DFT results

rearranged form of α-cristobalite SiO2(101) with NH2, after replacing 1.2 NH2 per nm² by Cl, 1.63 nm² cell by r²SCAN+rVV10 (remark: the surface is metastable, as it has a lower form) → number of cleaved back bonds in the supercell 0.0
Si-terminated HfSi(210) (lattice constants b < c < a) with adsorbed CNH by optB88-vdW//rev-vdW-DF2 (remark: the same calculation in rev-vdW-DF2 missed its lab check) → E_form (ref. CH4(g), NH3(g), H2(g)) 1.55 eV
aqueous cleavage of the Si-Si bond of Si(OSiH3)3-SiH3 (a cluster model of silicon under its native oxide) by F⁻, 3 further explicit waters, etchant at 1 mol/L, associative path by r²SCAN-D4/SMD//B3LYP-D4 (remark: this method missed its lab check) → activation free energy at 25 °C (largest rise from the reactants or any earlier minimum) 68.0 kJ mol⁻¹, log10 of the per-bond transition state theory rate in s⁻¹ at 25 °C in 1 M etchant 0.9
loss of H⁻ from SiH3Br on gas-phase electron attachment to leave neutral SiH2Br by PBE0-D3(BJ)//ωB97X-D3(BJ) (remark: not checked against measurements) → 0 K thermochemical threshold energy 3.07 eV
the reaction NH3* + I* → NH2* + HI* on Si-terminated NbSi2(10-12) by harmonic transition-state theory on RPBE//rev-vdW-DF2 → log10 k_fwd (s⁻¹ per site, unit coverages) at 200 °C -0.8, log10 k_fwd (s⁻¹ per site, unit coverages) at 300 °C 1.5, log10 k_fwd (s⁻¹ per site, unit coverages) at 400 °C 3.2, log₁₀(k_−1/s⁻¹), reverse step, per site with θ = 1 for each reacting adsorbate, T = 300 °C 8.9
diamond(111), with one H on each top C atom, recoil ejection of CH from the surface, kick along the outward normal to the group CH as a whole, which has 3 C-C bonds to the surface and whose C lies 1.10 Å below the highest atom, 0.88 nm² cell at 0 K, one trajectory after a recoil of 15.74 eV by r²SCAN molecular dynamics → potential energy change ΔV at 3.66 fs along the trajectory 3.66 eV, potential energy change ΔV at 8.2 fs along the trajectory 9.29 eV, potential energy change ΔV at 15.63 fs along the trajectory 13.04 eV, potential energy change ΔV at 26.13 fs along the trajectory 13.06 eV, potential energy change ΔV at 38.13 fs along the trajectory 12.48 eV, potential energy change ΔV at 50.13 fs along the trajectory 11.85 eV
isolated Cu adatom on clean β-Si3N4(0001) by transition-state theory on HSE06//r²SCAN+rVV10 with r²SCAN+rVV10's prefactor (remark: the same calculation in r2SCAN+rVV10 missed its lab check on barriers; the surface is metastable, as it has a lower form) → single-path hopping rate in the most favorable direction at 25 °C 980 s⁻¹, single-path hopping rate in the most favorable direction at 100 °C 79000 s⁻¹, single-path hopping rate in the most favorable direction at 250 °C 1.2e+07 s⁻¹, single-path hopping rate in the most favorable direction at 400 °C 1.9e+08 s⁻¹
polar Pca2₁ ZrO2 containing Y on 6.25% of cation sites together with compensating O-site vacancies on 1.56% of O sites, (001) film at -3% biaxial strain, one quasi-random Zr30Y2O63 cell, single domain, axis 1 the long one and 3 along the polarization as counted from fluorite by DFT (LDA) (remark: not checked against measurements; functionals disagree widely) → d33,f (clamped film, out-of-plane) -2.08 pm/V